Compound	Space group	System	Functional	Result
HgMn3Te4	P-3m1	-	PET-OMat-S (machine-learned potential)	single-crystal elastic constant C44 4.33 GPa
Sr2InPO6	#123	-	r2SCAN meta-GGA	heat of formation -2.36 eV per atom
Na2HI	P4/mmm	at 1 GPa	DFT (PBEsol)	hole effective mass m_h* harmonically averaged over directions 0.771 m0
Pb2TiSnO6	#87	at 8 GPa	DFT (PBEsol)	volume per atom 12.2 Å³/atom